First-principles data

Calculations on the surface reaction TiCl$_2$_ads → TiCl_ads + Cl_ads on C54-type TiSi$_2$(131) terminated by both Si and Ti atoms (axis convention a < b < c) with rev-vdW-DF2 (remark: the saddle has no imaginary mode on a rigid slab) yield a length of the breaking Ti-Cl bond in the transition state of 3.40 Å, a net atomic Bader charges summed over the adsorbate in the transition state of -0.21 e and a ZPE correction to the forward barrier of -0.02 eV.